First-principles data

At the r2SCAN meta-GGA level, a neutral Ti vacancy in TiZrCN (R3m) (28-atom cell) shows a mean outward NN displacement Δr around the defect of 0.135 Å and a displacement d_max of the most displaced host atom of 0.152 Å.